Computed values

| crystal | space group | system | method | remark | result |
|---|---|---|---|---|---|
| BaGd2O4 | Pnma | - | r2SCAN meta-GGA | - | ΔH_f -3.48 eV per atom |
| Pt3Te2 | R32 | - | r2SCAN meta-GGA | - | ΔH_f -0.26 eV per atom |
| 4H-SiC with aluminum doping of 10^20.7 cm⁻³ for a growth temperature of 1700 °C and an anion share of 1 | - | - | VASP (PBEsol) | in holes, at the solubility limit | log10 of the doping limit per cubic centimeter 19.87 |
| BN: monolayer hexagonal BN with 3 C added and 1 N removed, structure 2ff42c | - | - | Our DFT code (PBEsol) | - | E − E_start 1.11 eV |
| Ca₂PbZr₃N₄ | R-3m | - | r2SCAN meta-GGA | - | calculated electronic band gap 0.00 eV |
| Si: silicon with 1 As and 1 B added, and 1 Si removed, in charge state +1, structure 530ccc | - | - | r2SCAN meta-GGA | - | E − E_start -0.98 eV |
| Ba₃Si₄H₂ | R-3m | (01-18) facet | r²SCAN+rVV10 | - | work function 2.77 eV |
| Ge, doped with 10^19.75 cm⁻³ Al, grown at 675 °C with 10^−1.5 bar of hydrogen, annealed at 675 °C | - | - | HSE (25% exact exchange in Si, 33% in Ge) defect energies with mass action | - | log10 of the hole concentration in cm⁻³ 19.75; log₁₀ of the solubility C_sol in cm⁻³ 20.43; chemical-potential supersaturation -0.368 eV |